DFT results

| crystal | space group | method | compression modulus [GPa] |
|---|---|---|---|
| GaPt<sub>2</sub>Y<sub>3</sub> | P4/mmm, tetragonal | PET-OMat-S (machine-learned potential) | 88 |
| Al<sub>2</sub>LiO<sub>6</sub>Ta | Pnnm, orthorhombic | MACE-MPA-0 (machine-learned potential) | 167 |
| CsMg<sub>2</sub>NaP<sub>2</sub> | P4mm, tetragonal | PET-MAD-S 1.6+D3(BJ) (machine-learned potential) | 26 |
| Au<sub>2</sub>MoZr<sub>3</sub> | P4/mmm, tetragonal | DFT-PBEsol | 152 |
| As<sub>2</sub>GaGeRu<sub>4</sub>Sr<sub>2</sub> | Amm2, orthorhombic | PET-OMat-S (machine-learned potential) | 73 |
| Al<sub>2</sub>CuGa<sub>3</sub>O<sub>8</sub> | R3m, rhombohedral | DFT-PBEsol | 187 |
| Nb5Fe | Cmmm | MACE-MPA-0 (machine-learned potential) | 194 |
| MnZn<sub>4</sub>Zr | F-43m, cubic | MACE-MPA-0 (machine-learned potential) | 81 |
| BaAgAl2 | R-3m | PET-OMat-S (machine-learned potential) | 40 |
| In<sub>3</sub>N<sub>7</sub>Sc<sub>4</sub> | Immm, orthorhombic | DFT-PBEsol | 197 |
| CdHg2Te2Se | Cmc21 | Stillinger-Weber (force field) | 46 |
| TaWV4 | Cmmm | PET-OMat-S (machine-learned potential) | 187 |